formula & space group & system & theory & remark & result \\
\hline
bond scission in SiI$_{2}$CH$_{2}$CHCH$_{2}$* to give CH$_{2}$CHCH$_{2}$* and SiI$_{2}$* on NiSi(010) with a mixed Ni–Si termination (axis convention b < a < c) & - & - & optB88-vdW//rev-vdW-DF2 & not checked against measurements & reaction energy (each species adsorbed separately) 0.08 eV \\
SiH$_{3}$N(CH$_{3}$)$_{2}$* → N(CH$_{3}$)$_{2}$* + SiH$_{3}$* on the (100) face of CoSi, Co/Si-terminated, with 4.3 PF$_{3}$ nm⁻² preadsorbed & - & 1.17 nm² cell & harmonic transition-state theory on optB88-vdW//rev-vdW-DF2 & the same calculation in rev-vdW-DF2 missed its lab check on clean surfaces' barriers; an adsorbed state may be short-lived; only an estimate, as no saddle converged; may be too fast, as any rise to the separated fragments isn't counted & log10 of the forward rate constant in s⁻¹ (200 °C) -12.7; log10 of the forward rate constant in s⁻¹ (300 °C) -8.6; log10 of the forward rate constant in s⁻¹ (400 °C) -5.7 \\
parallel MgCl$_{2}$-on-PtSe$_{2}$ bilayer undergoing a sliding-induced stacking transition from AbC AbC to AbC BcA & - & sites lettered from the bottom, anions in capitals, strained to a common lattice & rev-vdW-DF2 & not checked against measurements & lattice constant 3.684 Å; change in the electrostatic potential step (vacuum above minus below) -74.1 mV; switchable 2D polarization (half the magnitude of the change in the vertical dipole per area) 0.328 pC/m \\
hexagonal La$_{2}$O$_{3}$ & - & Zr at the La position paired with interstitial H (Zr$_\text{La}$–H$_\text{i}$), charge +2, C1 symmetry & r2SCAN & the structure may be metastable in r2SCAN; further local modes may be missing & bond length H-O (at the defect) 0.988 Å; distance H···O (to the nearest acceptor that the defect's H faces) 1.682 Å; net spin moment 0 μB \\
2H-MoTe2 (P63/mmc) with N on 1% of the Te sites (2.6×10²⁰ cm⁻³) & - & bulk layered crystal, periodic array of neutral dopants, at the undoped r2SCAN+rVV10 lattice, no spin-orbit coupling & LAK on r2SCAN+rVV10 geometries & not checked against measurements & magnetic moment per dopant 0.99 μB; magnetic moment on N 0.14 μB; magnetic moment on N's neighbors -0.15 μB \\
TaN(100) (cubic, clean, distorted) & - & C atom (bonded to 2 H and C, and to Ta of the surface; one of 2 alike) of intact adsorbed C2H4, coverage 0.65 per nm² & RPBE ΔSCF on r2SCAN+rVV10 geometries & not checked against measurements; the thin slab distorts; the surface is metastable, as it has a lower form; the slab is probably too thin, so it may be 0.4 eV off & core-level C 1s binding-energy shift (relative to C bonded to 2 H and C in gaseous C2H4, after adding the adsorbate-free surface's work function) -4.41 eV \\
the reaction SiN(CH3)2* → N(CH3)2* + Si* on Ru/Si-terminated CsCl-type RuSi(110) precovered with 14.4 Si per nm² & - & 0.97 nm² cell & harmonic transition-state theory on r2SCAN+rVV10//rev-vdW-DF2 & the same calculation in rev-vdW-DF2 missed its lab check on clean surfaces' barriers; the surface itself rearranges; an adsorbed state may be short-lived & log10 of the backward rate constant in s⁻¹ (300 °C, per site at unit coverages) 5.3 \\
monoclinic ZrO2 & P21/c & Ir on Zr's site, charge +1, spin 1, about C1 symmetry, nucleus: Zr with 7 O at 2.04 to 2.39 Å, 3.37 Å from the atom with the most spin & DD-PBE0 on HSE06 geometries & hardly checked against measurements for such a metal; the ground state is unsure; the isotropic part is numerically unsure by about 3 MHz; the isotropic part lacks core polarization & isotropic ⁹¹Zr hyperfine coupling a -8.58 MHz \\